Calculated properties

Compound; Space group; System; Method; Remark; Result
alpha-Al2O3; R-3c; Cl on O's site next to Zr on Al's site, in its lowest form at each charge; HSE06; "the spin is unsure; the supercell may bias an open shell's anisotropy; not checked against measurements"; "ΔEf (q = 0) at a hydrostatic volume change ΔV/V0 = -1.5% 594 meV; ΔEf (q = 0) at a hydrostatic volume change ΔV/V0 = +1.5% -580 meV; formation energy at -2% (001) biaxial strain relative to the unstrained crystal, q = 0 1324 meV; formation energy at +2% (001) biaxial strain relative to the unstrained crystal, q = 0 -1302 meV; strain-induced shift in formation energy for the lowest-energy defect orientation, uniaxial stress along [100], -1% strain, q = 0 207 meV; strain-induced shift in formation energy for the lowest-energy defect orientation, uniaxial stress along [100], +1% strain, q = 0 -250 meV"
4H-silicon carbide; -; Al_Si–V_C, most stable configuration of each charge state; HSE06; not checked against measurements; "ΔEf (q = 0) at a hydrostatic volume change ΔV/V0 = -1.5% 25 meV; ΔEf (q = 0) at a hydrostatic volume change ΔV/V0 = +1.5% -36 meV; formation energy at -2% (001) biaxial strain relative to the unstrained crystal, q = 0 -205 meV; formation energy at +2% (001) biaxial strain relative to the unstrained crystal, q = 0 43 meV; strain-induced shift in formation energy for the lowest-energy defect orientation, uniaxial stress along [100], -1% strain, q = 0 -55 meV; strain-induced shift in formation energy for the lowest-energy defect orientation, uniaxial stress along [100], +1% strain, q = 0 5 meV"
c-silicon; -; Au_Si–Ga_Si, most stable configuration of each charge state; HSE06; -; "change in charged-state formation energy at EF = VBM, q = +1, hydrostatic ΔV/V = -1.5% 66 meV; change in charged-state formation energy at EF = VBM, q = +1, hydrostatic ΔV/V = +1.5% -66 meV; E_f(ε) − E_f(0) for charge state q = +1 with EF at the VBM, biaxial strain ε = -2% in the (001) plane, most favorable orientation 64 meV; E_f(ε) − E_f(0) for charge state q = +1 with EF at the VBM, biaxial strain ε = +2% in the (001) plane, most favorable orientation -49 meV; change in defect formation energy at -1% strain under uniaxial stress along [110] for charge state +1, most favorable orientation, Fermi level at the VBM 64 meV; change in defect formation energy at +1% strain under uniaxial stress along [110] for charge state +1, most favorable orientation, Fermi level at the VBM -59 meV"
wurtzite gallium(III) nitride; P6_3mc; Ca_Ga–Fe_Ga, most stable configuration of each charge state; HSE06; not checked against measurements; "change in charged-state formation energy at EF = VBM, q = +1, hydrostatic ΔV/V = -1.5% 211 meV; change in charged-state formation energy at EF = VBM, q = +1, hydrostatic ΔV/V = +1.5% -209 meV; change in defect formation energy at -2% biaxial strain in the (001) plane for charge state +1, with the Fermi level at the VBM 527 meV; change in defect formation energy at +2% biaxial strain in the (001) plane for charge state +1, with the Fermi level at the VBM -524 meV; change in defect formation energy at -1% strain under uniaxial stress along [100] for charge state +1, most favorable orientation, Fermi level at the VBM 127 meV; change in defect formation energy at +1% strain under uniaxial stress along [100] for charge state +1, most favorable orientation, Fermi level at the VBM -78 meV"